Computed values

Nb₂V₅BeSiB₄ in P4/mcc, no. 124, (1 1 1) surface plane by r2SCAN -> surface energy 3.26 J/m^2
Hg₃CdO₄ in R-3m, no. 166, (01-12) surface plane by r2SCAN+rVV10 -> surface energy 0.60 J/m^2
BO in Pnnm, no. 58, (1 2 0) surface plane by r2SCAN+rVV10 -> surface energy 0.30 J/m^2
CaAlSi₄N₇ in P6₃mc, no. 186, (0001) surface plane by r2SCAN (remark: may be polar) -> surface energy 1.81 J/m^2